Calculated properties

When missing O atom near the interface of amorphous Al₂O₃ with amorphous SiO₂ (site in the amorphous Al₂O₃ film, 0.5 Å off interface 2, CN = 3 (Al)) is calculated with DFT-HSE06 (remark: one site in one model; a metastable level; includes a wider rearrangement of the stack; not converged with the cell's size; a lower structure may be missing; this method missed its lab check; includes rebonding), the vertical level above valence band of amorphous Al2O3 (charge +1 to +2) is 2.02 eV, the relaxation energy after the vertical transition (charge +1 to +2) is 1.91 eV and the mass-weighted displacement ΔQ between the charge states (+2/+1) is 15.0 amu^½ Å.